Simulation summary

Compound; Space group; System; Method; Remark; Result
Ti3NbCo12; Cmmm, #65; -; TPSS; -; density of states within about 0.4 eV of the Fermi level 1.156 states/eV per atom
Ni2InSb; Immm, #71; 6 GPa; DFT-PBE; -; volume 16 Å³ per atom
Co2CuAl2; I4/mmm; -; DFT (LDA); -; net magnetic moment 0.5 μB per atom
HfNbTi2Si4; Pmmm, #47; -; PET-OMAD-S (machine-learned potential); -; formation energy -0.5 eV per atom
Ga7N2P5; R3m, #160; +0.5% (0001) biaxial strain; GFN1-xTB (tight binding); -; volume 20 Å³ per atom
NbSiC2; P3m1, #156; -; DFT-PBEsol; -; volume 12 Å³ per atom
SnWO5; Pmn2_1, #31; under uniaxial strain of -1.5% in the [100] direction; PET-OMat-S (machine-learned potential); doubtful; "energy relative to the unstrained cell 2.698 meV/atom; uniaxial stress, positive in tension -3.974 GPa"
HfSiC2; P6_3mc, #186; +1% (10-10) biaxial strain; PBE+SOC; -; "energy relative to the unstrained cell 2.584 meV/atom; mean in-plane stress, positive in tension 3.067 GPa"